DFT results

amorphous In-Ga-Zn oxide (In:Ga:Zn = 4:2:3), In atom (bonded to 5 O; 3.60 Å from the defect) at interstitial H (charge +1; as a hydroxyl; nearest metals Zn at 2.2 Å, Zn at 2.6 Å, In at 2.6 Å, In at 2.7 Å and In at 2.8 Å) | r²SCAN (remark: not checked against measurements; a learned potential made the glass; without the cell's charged background, about 0.2 eV higher per unit of positive charge; with the core hole its sign may differ) | initial-state chemical shift of the In 1s binding energy from its mean in the defect-free film: -0.04 eV | initial-state chemical shift of the In 1s XPS binding energy from the same atom's defect-free value: -0.13 eV
amorphous multicomponent oxide with In, Ga and Zn cations in a mole ratio of 5:1:3, In atom (bonded to 6 O; 3.87 Å from the defect) at interstitial H (charge -1; as a hydroxyl; nearest metals Zn at 2.4 Å, Zn at 2.4 Å, In at 2.7 Å, In at 2.7 Å and Ga at 2.7 Å) | r²SCAN (remark: not checked against measurements; a learned potential made the glass; it may ionize in a larger cell; metals trap two of the electrons, and in HSE06 such forms are almost never as stable as charge +1; without the cell's charged background, about 0.2 eV higher per unit of positive charge; with the core hole its sign may differ) | initial-state chemical shift of the In 1s binding energy from its mean in the defect-free film: 0.31 eV | initial-state chemical shift of the In 1s XPS binding energy from the same atom's defect-free value: 0.11 eV
In$_2$O$_3$ in the amorphous state, In atom (bonded to 6 O; 3.16 Å from the defect) at interstitial H (charge -1; as a hydroxyl; nearest metals In at 2.6 Å, In at 2.7 Å, In at 2.7 Å, In at 3.2 Å and In at 3.2 Å) | r²SCAN (remark: not checked against measurements; a learned potential made the glass; it may ionize in a larger cell; metals trap two of the electrons, and in HSE06 such forms are almost never as stable as charge +1; includes a lasting rearrangement of the glass; without the cell's charged background, about 0.2 eV higher per unit of positive charge; with the core hole its sign may differ) | initial-state chemical shift of the In 1s binding energy from its mean in the defect-free film: 0.17 eV | initial-state chemical shift of the In 1s XPS binding energy from the same atom's defect-free value: 0.15 eV
amorphous In-Zn-O with In:Zn = 1:1, In atom (bonded to 5 O; 2.09 Å from the defect) at an O vacancy (charge +2; the missing O was bonded to 2 In and 1 Zn; nearest metals In at 2.1 Å, Zn at 2.2 Å, In at 2.3 Å, Zn at 2.9 Å and In at 2.9 Å) | r²SCAN (remark: not checked against measurements; a learned potential made the glass; without the cell's charged background, about 0.2 eV higher per unit of positive charge; with the core hole its sign may differ) | initial-state chemical shift of the In 1s binding energy from its mean in the defect-free film: 0.86 eV | initial-state chemical shift of the In 1s XPS binding energy from the same atom's defect-free value: 0.56 eV
amorphous multicomponent oxide with In, Ga and Zn cations in a mole ratio of 3:1:2, In atom (bonded to 4 O; to 5 O without the defect; 2.46 Å from the defect) at an O vacancy holding one H (charge -1; as H on metal; the missing O was bonded to 3 In and 1 Zn; nearest metals In at 1.7 Å, In at 2.1 Å, In at 2.5 Å, In at 2.7 Å and Zn at 3.7 Å) | r²SCAN (remark: not checked against measurements; a learned potential made the glass; it may ionize in a larger cell; metals trap two of the electrons, and in HSE06 such forms are almost never as stable as charge +1; without the cell's charged background, about 0.2 eV higher per unit of positive charge; with the core hole its sign may differ) | initial-state chemical shift of the In 1s binding energy from its mean in the defect-free film: -0.05 eV | initial-state chemical shift of the In 1s XPS binding energy from the same atom's defect-free value: 0.05 eV
a-InGaZnO$_4$ at a low density of 5.24 g/cm³, In atom (bonded to 6 O; 3.61 Å from the defect) at interstitial H (charge -1; as a hydroxyl; nearest metals Ga at 2.3 Å, Zn at 2.6 Å, Ga at 2.7 Å, Ga at 3.0 Å and In at 3.6 Å) | r²SCAN (remark: not checked against measurements; a learned potential made the glass; metals trap two of the electrons, and in HSE06 such forms are almost never as stable as charge +1; without the cell's charged background, about 0.2 eV higher per unit of positive charge; with the core hole its sign may differ) | initial-state chemical shift of the In 1s binding energy from its mean in the defect-free film: 0.49 eV | initial-state chemical shift of the In 1s XPS binding energy from the same atom's defect-free value: 0.45 eV
amorphous In-Zn-O with In:Zn = 1:2, In atom (bonded to 6 O; 3.87 Å from the defect) at an O vacancy holding one H (charge +1; as H on metal; the missing O was bonded to 1 In and 3 Zn; nearest metals Zn at 1.6 Å, Zn at 2.3 Å, In at 2.3 Å, Zn at 2.9 Å and Zn at 3.6 Å) | r²SCAN (remark: not checked against measurements; a learned potential made the glass; includes a lasting rearrangement of the glass; without the cell's charged background, about 0.2 eV higher per unit of positive charge; with the core hole its sign may differ) | initial-state chemical shift of the In 1s binding energy from its mean in the defect-free film: -0.09 eV | initial-state chemical shift of the In 1s XPS binding energy from the same atom's defect-free value: -0.09 eV
amorphous multicomponent oxide with In, Ga and Zn cations in a mole ratio of 3:1:1, In atom (bonded to 5 O; 3.31 Å from the defect) at an O vacancy (charge 0; the missing O was bonded to 2 In and 1 Zn; nearest metals In at 1.7 Å, Zn at 1.8 Å, In at 1.9 Å, In at 3.3 Å and Zn at 3.3 Å) | r²SCAN (remark: not checked against measurements; a learned potential made the glass; it may ionize in a larger cell; includes a lasting rearrangement of the glass; with the core hole its sign may differ) | initial-state chemical shift of the In 1s binding energy from its mean in the defect-free film: 0.09 eV | initial-state chemical shift of the In 1s XPS binding energy from the same atom's defect-free value: 0.13 eV